Simulation summary

Within PBEsol, Sn₂GeSi (010) (#11) (H-terminated 8.6 Å slab) is found to have an electron affinity of 3.58 eV.
Mo substituting for V in NaCaVO4 (Cmcm) (1 in 4) was studied in r2SCAN, where its energy of substitution equals 3.14 eV.
Sc₄IrNi₂Zn (#166) was studied in r2SCAN, where its unit-cell parameter a equals 4.541 Å and its c lattice constant equals 22.38 Å.
La₂Cu₃Ga₄Al (#115) was studied in HSE06, where its DOS near E_F (about ±0.4 eV) equals 0.374 states/eV per atom.
Within r2SCAN, Ir₆Zn₃Al₂Ga (#65) is found to have a polycrystalline shear wave velocity of 2.794 km/s and a θ_D from elastic constants of 389.8 K.
Within HSE06, a thin (100)-oriented layer of CaAu₂In₂ (thickness t ≈ 9 Å (ordered-cell indices), Sn substitution at the outermost In sites) is found to have a calculated band gap of 0.00 eV.
Within PBEsol, CdHg₄SeTe₄ (100) (#44) (film thickness 9.1 Å) is found to have an electron affinity of 4.40 eV.
Cu₂InAlSe₄ (100) (#121) (film thickness 11.3 Å) was studied in PBEsol, where its γ_surf equals 0.71 J/m^2.
SrBe₂N₂ (100) (#140) (film thickness 5.6 Å) was studied in HSE12, where its ionisation energy equals 4.92 eV.
Within N12, a neutral Na vacancy (site 2 of 2) in Na2TlInS4 (P2/m) (32-atom cell, from the pure elements) (remark: doubtful: it includes the strain energy of another functional's geometry) is found to have a ΔE_f of 2.98 eV.
Within MACE-MPA-0 (machine-learned potential), a neutral Y-on-Sc antisite (site 3 of 3) in YSc5N6 (P4/mmm) (48-atom cell, from the pure elements) is found to have a ΔE_f of 0.75 eV.
Within PET-MAD-S 1.6 (machine-learned potential), Li₆AgPdGa₄Al₆ (#189) is found to have an elastic stiffness coefficient c44 of 37.07 GPa, a highest Gamma-point phonon wavenumber of the calculated cell of 381.9 cm-1, an energy of mixing ΔE_mix (reference states: Li₃PdGa₂Al₃ and Li₃AgGa₂Al₃, both in space group P-62m) of 0.158 meV atom⁻¹, a VRH Poisson's ratio of 0.223, an aggregate compressional wave velocity V_P of 5.423 km/s and a polycrystalline shear wave velocity of 3.240 km/s.
Within HSE06+D3, YSiTe₃ (#162) is found to have a m_e* of 0.42 mₑ.
Y₄Pt₄GaSn (#83) was studied in TM, where its DOS near E_F (about ±0.4 eV) equals 0.590 states/eV per atom.
Within HSE06, a neutral cadmium antisite on the mercury site (CdHg) in Cd₃HgS₃Se (#38) (simulation box of 32 atoms) is found to have a calculated maximum gap around the Fermi energy of 1.525 eV and a calculated E_gap (HOMO-LUMO) of 1.525 eV.
FeNi₅ (110) (#123) (film thickness 3.5 Å) was studied in r2SCAN+rVV10, where its DOS near E_F (about ±0.2 eV) equals 1.088 states/eV per atom, its spin polarization around the Fermi energy equals -66.32 % and its largest atomic spin magnetic moment equals 3.331 μ_B.
TiNb₇ (100) (#139) (film thickness 4.6 Å) was studied in HSE06, where its calculated band gap equals 0.00 eV. Experiment gives bulk Nb0.875Ti0.125 (alloy, Im-3m) a band gap of 0 eV (a metal, no gap).
Within HISS, Zr₃Ge (#82) is found to have a DOS near E_F (about ±0.4 eV) of 0.712 states/eV per atom.
CuSiO3 (Pmma) was studied in HSE06 (remark: not the ground state), where its calculated E_gap (HOMO-LUMO) equals 3.795 eV and its largest atomic spin magnetic moment equals 0.751 μ_B.
A neutral Cd-on-Zn antisite (site 1 of 4) in Cd3Zn5Te8 (Pmm2) (32-atom cell) was studied in LDA, where its calculated maximum gap around the Fermi energy equals 0.691 eV and its calculated E_gap (HOMO-LUMO) equals 0.691 eV.
Within r2SCAN, the (010) surface of Ba5Bi2O2 (C2/m) (8.3 Å film) is found to have an electron affinity of 2.20 eV.
An antimony substitutional on selenium (SbSe) (next to 1 Cu and 1 Nb) in KCu₂NbSe₄ (#6) (site fraction 1/16) was studied in PBEsol (remark: doubtful), where its calculated maximum gap around the Fermi energy equals 1.022 eV.
Within r2SCAN, a neutral B interstitial in Rh7Ga (Fm-3m) (32-atom cell) is found to have a maximum host-atom displacement of 0.214 Å.
Within PET-OMat-S (machine-learned potential), CrCoNiPt (#47) is found to have a volume of 12.4 A^3/atom.